DFT results

We ran PBE0-D3(BJ)/SMD//B3LYP-D4 on H3PO4 attack on a Zr(OH)2F-OZr(OH)3 cluster representing ZrO2 with Zr–O bond rupture in aqueous medium (with 3 extra explicit water molecules and 1 M etchant, route where the new group first attaches to the metal) (remark: this method missed its lab check; includes the metal's uptake of water; the metal may hold too few waters; forms with a further bridge, which can be much lower, were left out) and found that its relative free energy of the product complex (PC) at 25 °C, with the sum of the isolated reactants set to zero is -93.4 kJ mol⁻¹.

When H3PO4 attack on an AlCl2(H2O)-PH2 cluster representing AlP with Al–P bond rupture in aqueous medium (with 3 extra explicit water molecules and 1 M etchant, route where the new group first attaches to the metal) is calculated with ωB97M-V/C-PCM//B3LYP-D4 (remark: this method missed its lab check; includes the metal's uptake of water; the metal may hold too few waters), the relative free energy of the product complex (PC) at 25 °C, with the sum of the isolated reactants set to zero is -130.8 kJ mol⁻¹.